Computed values

SrCd₂O₃ (space group Immm)
functional: HSE06 hybrid DFT
calculated least direct gap: 2.02 eV

NaCaCrVO₄ (space group P2/m)
functional: r2SCAN meta-GGA
energy of formation: -2.48 eV/atom

W3Ni (space group Cmmm)
functional: r2SCAN meta-GGA
net moment: 0.00 μB/atom

ZnAl₂S₄ (space group R32)
functional: r2SCAN meta-GGA
shear modulus: 12 GPa
Young's modulus: 33 GPa

Cs3Na2SiP3 (space group Cmce)
functional: LAK
energy of formation: -0.55 eV/atom

CrIr₂O₇ (space group C2/c)
functional: r2SCAN+rVV10
density: 8.99 g/cm³
energy above competing phases: 57 meV/atom
cohesive energy: 5.12 eV/atom
states at Fermi level: 0.37 per eV per atom

ZrSn2Se6 (space group P-3m1)
functional: r2SCAN+rVV10
calculated least direct gap: 1.19 eV

WB₆ (space group P6₃/mmc)
functional: r2SCAN meta-GGA
density: 7.46 g/cm³
energy above competing phases: 48 meV/atom
cohesive energy: 6.58 eV/atom
states at Fermi level: 0.04 per eV per atom

Nb₂Rh₂B₃ (space group P6₃/mmc)
functional: r2SCAN meta-GGA
remark: the magnetic order is undecided
net moment: 0.08 μB/atom

Nb₂InSn (space group Pm)
functional: r2SCAN meta-GGA
volume: 21.5 Å³/atom

PtIn2GeS5 (space group P-1)
functional: r2SCAN+rVV10
density: 5.73 g/cm³
energy above competing phases: 35 meV/atom
cohesive energy: 4.07 eV/atom

BiVO₄ (space group C222₁)
functional: r2SCAN meta-GGA
net moment: 0.00 μB/atom

BaAl₂Si₂ (space group Cmcm)
functional: r2SCAN meta-GGA
calculated band gap: 0.00 eV

NbW₃O₈ (space group Imm2)
functional: r2SCAN+U
energy of formation: -2.19 eV/atom

Zn2ZrO4 (space group Pc)
functional: r2SCAN+rVV10
density: 5.92 g/cm³
energy above competing phases: 30 meV/atom
cohesive energy: 5.51 eV/atom

arsenolite (As₄O₆) (space group Fd3̄m)
functional: diffusion Monte Carlo on cohesion (with LDA's fixed nodes)
cohesive energy by diffusion Monte Carlo: 4.07 eV per atom
experiment: cohesive energy 4.1007 eV per atom (arsenolite, 0 K)